Computed values

gaseous CH3SiCl(CH3)SiH3 by ωB97X-D3(BJ) -> dipole moment 2.16 D
amorphous SiO2 with 4.1 OH per nm², reaction O-H* + Ru(EtCp)2 → O-Ru(EtCp)* + EtCpH (Ru(EtCp)2 = bis(ethylcyclopentadienyl)ruthenium) at a full inhibitor layer of pivalic acid (bound by tBuCOOH + OH* → C5H9O2* + H2O; 2.8 per nm²), less one molecule per cell,, 1.45 nm² cell, gas at 10 Pa by transition-state theory on r2SCAN+rVV10 (remark: not checked against measurements; an unconfirmed saddle; one patch of a glass that a learned potential made; the slab has a lower form; with estimated vibrations) -> Arrhenius activation energy of the reaction from the adsorbed state (250 °C) 2.04 eV, log10 of the prefactor of the reaction from the adsorbed state in s⁻¹ (250 °C) 11.1, log10 of the rate constant of the reaction from the adsorbed state in s⁻¹ (250 °C) -8.6, log10 of the reverse rate constant in s⁻¹ (250 °C) 7.3, log10 of the reaction probability per collision (250 °C) -20.2